## the reaction CHCHCCHCHCHC* → CCHCHCHC* + C2H2* on Rh(100)
rev-vdW-DF2 results
remark: not checked against measurements
reaction energy (each species adsorbed separately): -0.16 eV

## clean GaSb(110) slab, etch step (*Cl)(*SbCl)GaCl2 → the surface without it + GaCl3(g) (GaCl3 leaving; once the site has reacted with 3 Cl2), 1.58 nm² cell
RPBE//r²SCAN+rVV10 results
remark: not checked against measurements; it's only for a move to another site; other bonds change too
reaction energy (to the adsorbed products, before desorption): -1.12 eV

## GaN(10-10) carrying 6.1 × 10¹⁴ HCl cm⁻² on a termination of one OH per top Ga and one H per top N, 0.99 nm² cell
r²SCAN+rVV10 results
remark: a rebuilt layer, which a real surface needn't reach
mean Bader charge before the modification (surface Ga bonded to 1 Cl of the added atoms): 1.75 e
mean Bader charge after the modification (surface Ga bonded to 1 Cl of the added atoms): 1.68 e
mean length of the intact back bonds to N before the modification (surface Ga bonded to 1 Cl of the added atoms): 1.946 Å
mean length of the intact back bonds to N after the modification (surface Ga bonded to 1 Cl of the added atoms): 1.925 Å

## bare Al(111) surface, band of the rock of CH3 bonded to N (the 3rd highest in wavenumber of 4 such; 2 modes per cell) at the reacting site after the step SiMe3(NMe2) → SiMe3* + NMe2*, 1.1 nm² cell
r²SCAN+rVV10 results
remark: not checked against measurements; the product may have lower forms
infrared intensity (per cell, field normal to the surface): 0.0 km/mol

## Pt on Si's site near the interface of Si4O5N2 on Si(001), 3.4 Å into the Si from interface 1
r²SCAN results
remark: one site in one model; shallow levels aren't counted
stable charge with the Fermi level at the VBM of Si: 0.00 e
stable charge with the Fermi level at the CBM of Si: -1 e

## atomic H adsorbed on Al/Co-terminated CoAl(110) precovered with 7.7 CH3 per nm², 0.91 nm² cell
r²SCAN+rVV10//rev-vdW-DF2 results
remark: the same calculation in rev-vdW-DF2 missed its lab check on clean surfaces; the slab's lower magnetic state isn't used
formation energy (against H2(g)): -0.62 eV
change in adsorption energy from the clean surface (positive if weaker): 0.23 eV

## 8-formula-unit BaZrO3 perovskite supercell with 1 Cd substituted for Ba, stress-free, space group Pm, pseudocubic axes a ≤ b ≤ c, single domain at 0 K and fixed strain
r²SCAN+rVV10 with PBEsol's Born charges and ε∞ results
remark: this method missed its lab check; the cell is polar, so this may be a frozen ferroelectric's response
mean static permittivity: 37.8
static permittivity along a: 39.7
static permittivity along b: 35.7
static permittivity along c: 38.0

## H2O2/NH3 oxidation of the Ge-H bond in the SiGe cluster model GeH(SiH3)2-H, in water, 3 further explicit waters, etchant at 1 mol/L, its parts already together, one-step oxidation
ωB97M-V/SMD//B3LYP-D4 results
remark: this method missed its lab check
Gibbs energy of the reactant complex relative to the separated reactants (25 °C): 28.7 kJ/mol
Gibbs energy of the product complex relative to the separated reactants (25 °C): -327.9 kJ/mol

## Si(110) slab with H atoms on the remaining surface sites, band of the Si-H stretch of SiH bonded to three Si (mixed with the As-H stretch of AsH2 bonded to Si; 3 modes per cell) at the reacting site after the step AsH3(g) → AsH2* + H* (at two bonded surface atoms (bare Si and bare Si)), 1.3 nm² cell
rev-vdW-DF2 results
remark: the product may have lower forms
harmonic wavenumber (intensity-weighted mean): 2082 cm-1

## amorphous In-Ga oxide (In:Ga = 3:1), O atom (bonded to 2 In and 1 Ga; 2.88 Å from the defect) at interstitial H (charge +1; as a hydroxyl; nearest metals In at 2.5 Å, In at 2.7 Å, In at 2.9 Å, In at 3.0 Å and In at 3.1 Å)
LAK on r²SCAN geometries results
remark: such values missed their lab check; a learned potential made the glass
quadrupole coupling C_Q of ¹⁷O: 5.32 MHz

## oxidative addition reaction IrCl3 + CH3CH2I → Ir(C2H5)Cl3I in the gas phase
ωB97X-D3(BJ) results
activation entropy at 298 K and 1 bar (from separated reactants, triplet path): -184.2 J/(mol K)
zero-point contribution to the activation enthalpy (from separated reactants, triplet path): -3.4 kJ/mol

## OH-terminated α-cristobalite SiO2(101), 4.9 single SiOH/nm², reaction O-Ni(acac)* + H2 → O-NiH* + Hacac (co-reactant's ligand exchange; following O-H* + Ni(acac)2 → O-Ni(acac)* + Hacac; the grafted Ni is bonded to one O and one OH of the surface), 1.63 nm² cell
ωB97M-V//r²SCAN+rVV10 results
remark: not checked against measurements
adsorption energy before reaction (negative if bound): -0.10 eV
reaction energy (from the separated reactants to the separated products): 2.05 eV
reaction energy (from the separated reactants to the separated products, at the best site found): 1.94 eV
reaction energy (from the separated reactants to the adsorbed products, before desorption): 1.11 eV
desorption energy of the gaseous product: 0.94 eV

## cubic iridium (space group Fm-3m), substitutional-interstitial Mn-H pair (Mn on the Ir site), 108-site supercell, 3.28 Å apart, sharing 3 host neighbours, H beside 6 Ir
r²SCAN results
change in the relaxation volume on pairing: 0.0 Å³
largest displacement of a host atom: 0.05 Å
Bader charge of Mn: 0.99 e
shortest Mn-Ir distance: 2.71 Å
displacement of Mn off the lattice site: 0.01 Å
Bader charge of H: 0.01 e

## reaction 3 HfSi(s) + Si3H8(g) → 3 HfSi2(s) + 4 H2(g)
optB88-vdW//rev-vdW-DF2 results
remark: not checked against measurements
electronic reaction energy: -0.68 eV
reaction free energy with each gas at 1 bar (200 °C): -2.16 eV
reaction free energy with each gas at 1 bar (300 °C): -2.43 eV
reaction free energy with each gas at 1 bar (400 °C): -2.71 eV

## indium zinc oxide (amorphous, 2 In per 1 Zn), O atom (neighbours In at 2.07 Å (which has 3 O), Zn at 2.20 Å (4 O), In at 2.21 Å (6 O), In at 2.21 Å (6 O); 3.89 Å from the defect) at an O vacancy holding one H (charge 0; as H on metal; the missing O was bonded to 3 In; nearest metals In at 2.1 Å, In at 2.2 Å, In at 2.8 Å, In at 2.9 Å and In at 3.5 Å)
LAK on r²SCAN geometries results
remark: a learned potential made the glass; the structure isn't a minimum in HSE06; this form is never the stable one in HSE06
net s spin on the atom (in its PAW sphere): 0.005 electrons
net p spin on the atom (in its PAW sphere): 0.082 electrons

## SiHCl2 adsorbed on Si-terminated NiSi2(111) precovered with 15.6 Ni per nm², 1.15 nm² cell
rev-vdW-DF2 results
remark: this method missed its lab check on clean surfaces
formation energy (against HCl(g), SiH4(g) and H2(g)): -3.35 eV
change in adsorption energy from the clean surface (positive if weaker): -0.93 eV

## monoclinic zirconium oxide, Sn_Zr center, charge -1, spin 1/2, about C1 symmetry
PBEsol on HSE06 geometries results
remark: this charge is never the stable one
net spin on all the O atoms: 0.50 electrons
net spin on all the Sn atoms: 0.34 electrons
net spin on all the Zr atoms: 0.16 electrons

## decomposition of chemisorbed or physisorbed CHCC to surface-bound CCC and H on Co/Si-terminated CoSi2(110)
rev-vdW-DF2 results
C-H distance in the transition state (breaking bond): 1.77 Å
magnitude of the transition state's imaginary frequency (rigid slab): 774 cm-1
net Bader charge on the adsorbate in the transition state: -1.71 e
zero-point correction to the forward barrier: -0.17 eV

## initially bare TiN(100), then modified (added O: 22.4 per nm²), recoil ejection of Ti from the surface, kick along the outward normal to the Ti atom, which has 5 Ti-O bonds to the surface and lies 2.15 Å below the highest atom, 0.71 nm² cell at 0 K, one trajectory after a recoil of 14.77 eV
r²SCAN molecular dynamics results
magnetic moment within the Ti's atomic spheres (at 68 fs): 2.22 μB
magnetic moment within the Ti's atomic spheres (at 87.58 fs): 2.28 μB
magnetic moment within the Ti's atomic spheres (at 108.37 fs): 2.37 μB
magnetic moment within the Ti's atomic spheres (at 130.83 fs): 2.43 μB

## W(CH3)6 + CH3 → W(CH2)(CH3)5 + CH4 (abstraction, gas phase)
ωB97X-D3(BJ) results
remark: a species has a lower, rearranged form
reaction entropy at 298 K and 1 bar: 15.6 J/(mol K)
zero-point contribution to the reaction enthalpy: 1.9 kJ/mol

## monoclinic hafnium dioxide (space group P21/c), W_Hf–Y_Hf center, charge -1, spin 1, about C1 symmetry, nucleus: O with 2 Hf at 2.04 to 2.10 Å and 1 W at 2.07 Å, 2.07 Å from the atom with the most spin
PBEsol on HSE06 geometries results
isotropic ¹⁷O hyperfine coupling a: 3.09 MHz
axial ¹⁷O hyperfine coupling b (A∥ = a + 2b): -2.64 MHz
quadrupole coupling eQVzz/h of ¹⁷O: -2.75 MHz
net spin on the atom (in its Voronoi cell): 0.089 electrons

## gaseous ZrClBr3, name: tribromochlorozirconium
binary-encounter-Bethe (BEB) theory on G0W0 levels//ωB97X-D3(BJ) results
remark: not checked against measurements
peak total electron-impact ionization cross section: 20.0 Å²
electron energy at the peak of the ionization cross section: 64 eV

## amorphous In-Ga-Zn oxide (In:Ga:Zn = 2:1:2), O atom (bonded to 1 In and 2 Zn; 3.58 Å from the defect) at an O vacancy holding one H (charge +1; as H on metal; the missing O was bonded to 2 In and 1 Zn; nearest metals In at 2.1 Å, Zn at 2.5 Å, Zn at 2.6 Å, In at 2.7 Å and Zn at 3.2 Å)
r²SCAN results
remark: not checked against measurements; a learned potential made the glass; without the cell's charged background, about 0.2 eV higher per unit of positive charge; with the core hole its sign may differ
initial-state O 1s binding-energy shift (relative to its element's mean in the defect-free film): -0.20 eV
initial-state O 1s binding-energy shift (relative to the same atom without the defect): 0.30 eV

## AlH3(N(CH3)3) adsorbed on Al-terminated Al3Ti(110) precovered with 17.9 Ti per nm², 1.4 nm² cell
r²SCAN+rVV10//rev-vdW-DF2 results
remark: the same calculation in rev-vdW-DF2 missed its lab check on clean surfaces; may include the slab's own magnetism; the program warned about an electronic state; an adsorbed state may be short-lived; it may split as it lands
adsorption energy (negative if bound): -4.48 eV
change in adsorption energy from the clean surface (positive if weaker): -2.81 eV

## amorphous 1:3:2 indium-gallium-zinc oxide, Ga atom (bonded to 5 O; to 6 O without the defect; 3.91 Å from the defect) at interstitial H (charge +1; as a hydroxyl; nearest metals Ga at 2.5 Å, Ga at 2.5 Å, Ga at 3.3 Å, Zn at 3.4 Å and Ga at 3.5 Å)
LAK on r²SCAN geometries results
remark: such values missed their lab check; a learned potential made the glass
quadrupole coupling C_Q of ⁷¹Ga: 12.8 MHz

## SiH2I2 adsorbed on Si-terminated tetragonal MoSi2(112) precovered with 3.6 (Cp) per nm², 1.65 nm² cell
RPBE//rev-vdW-DF2 results
remark: the same calculation in rev-vdW-DF2 missed its lab check on clean surfaces; the search may have missed a lower arrangement of the layer
adsorption energy (negative if bound): 0.26 eV

## wolfram (space group Im-3m), ordered Be-for-W substitution (1 per 16 W sites), neutral W15Be cell of symmetry Pm-3m, in tension along [100], other stresses relaxed
r²SCAN results
transverse strain (along [010], at 1% tensile strain): -0.3 %
transverse strain (along [010], at 2.5% tensile strain): -0.7 %
transverse strain (along [010], at 5% tensile strain): -1.4 %
transverse strain (along [010], at 7.5% tensile strain): -2.1 %
transverse strain (along [010], at 10% tensile strain): -2.9 %
transverse strain (along [010], at 12.5% tensile strain): -3.8 %

## WF6 adsorbate on bixbyite Y2O3(111) bearing 9.3 F per nm² from fluorination, coverage 0.52 per nm², intact
r²SCAN+rVV10 results
remark: one of several forms of this termination
net Bader charge on the adsorbate: -0.48 e
vacuum level shift on adsorption: 0.72 eV

## β-Si3N4(0001) with 6.0 NH2 and 6.0 NH per nm², reaction N-SiMe(NMe2)2* + NH3 → N-SiMe(NH2)(NMe2)* + HNMe2 (co-reactant's ligand exchange; following N-H* + SiMe(NMe2)3 → N-SiMe(NMe2)2* + HNMe2; the grafted Si is bonded to one NH of the surface), 1.50 nm² cell
HSE06-D3(BJ)//r²SCAN+rVV10 with a ωB97M-V cluster correction results
remark: r2SCAN+rVV10 missed its lab check on barriers
activation barrier (from the adsorbed state): 1.81 eV
transition-state energy (relative to the separated reactants): 1.42 eV
reverse barrier (from the adsorbed products): 1.75 eV

## elementary step Al(C2H5)2(ads) + CuI(ads) → Al(C2H5)2I(ads) + Cu(ads) on θ-CuAl2(101) (Al/Cu termination)
harmonic transition-state theory on RPBE//rev-vdW-DF2 results
remark: a bond is so stretched that an adsorbate may be little more than its pieces
log10 of the backward rate constant in s⁻¹ (300 °C, per site at unit coverages): 8.8

## indium zinc oxide (amorphous, 1 In per 5 Zn), O atom (bonded to 2 In and 2 Zn at 1.90 to 2.28 Å), defect-free, quenched sample 3
HSE06 on r²SCAN geometries results
remark: such values missed their lab check; a learned potential made the glass
quadrupole coupling C_Q of ¹⁷O: -2.73 MHz

## pristine (010) facet of β-phase Ga2O3, Hf atom (bonded to 4 N, and to 2 O of the surface) of intact adsorbed Hf(NMe2)4, coverage 0.73 per nm²
r²SCAN+rVV10 results
remark: the surface is metastable, as it has a lower form; partly dissociated, with a bond stretched by over 18%; a bond of the surface opens
shortest bond length Hf-N: 2.10 Å
longest bond length Hf-N: 2.52 Å
shortest bond length Hf-O (to the surface): 2.05 Å
longest bond length Hf-O (to the surface): 2.14 Å
height above the adsorbate-free surface's top heavy atom: 1.6 Å